Calculated properties

BiIn2LaTe4 (space group P2/m) by r2SCAN+SOC => volume 35.5 A^3/atom
half-Heusler ScPtSb (space group F-43m) by PET-OMAD-S (machine-learned potential) => volume 21.0 A^3/atom
Si3Sn (space group Imm2) by PET-OMat-S (machine-learned potential) => volume 23.8 A^3/atom
CdInAsS (space group R3m) by HSE06 => volume 27.1 A^3/atom
O4Pb3Sr (space group Cmmm) by MS0 => volume 17.6 A^3/atom
Br4ClCs2OTa (space group I4mm) by GGA-PBEsol => volume 32.3 A^3/atom
AlBeInS2Se2 (space group C2) by mBEEF => volume 22.9 A^3/atom
O3SZn4 (space group P-43m) by r²SCAN => volume 13.5 A^3/atom
CaSnPb3S5 (space group Imm2) by PET-MAD-S 1.6 (machine-learned potential) => volume 25.8 A^3/atom
As2GaIn2Sb (space group Cm) by r²SCAN => volume 28.5 A^3/atom
BeMg4SSe4 (space group R3m) by r²SCAN => volume 23.7 A^3/atom
AuH5Rb2 (space group I4mm) by r²SCAN => volume 19.8 A^3/atom